{"formula": "Ge-I", "case": "Sb on a lattice site next to In on a lattice site, 0 charge state, lattice parameters fixed at experimental values", "xc": "r²SCAN", "remark": "such values missed their lab check; one k-point can split like atoms by about 0.3 eV", "initial-state E_B(defective) − E_B(pristine) for Ge 2p, averaged over 3 atoms 3.2 Å from the defect center [eV]": -0.44, "initial-state E_B(defective) − E_B(pristine) for Ge 2p, averaged over 3 atoms 3.3 Å from the defect center [eV]": 0.19, "initial-state E_B(defective) − E_B(pristine) for Ge 2p, averaged over 2 atoms 4.2 Å from the defect center [eV]": 0.07, "initial-state E_B(defective) − E_B(pristine) for Ge 2p, averaged over 3 atoms 5.0 Å from the defect center [eV]": -0.09, "initial-state E_B(defective) − E_B(pristine) for Ge 2p, averaged over 3 atoms 5.2 Å from the defect center [eV]": 0.05}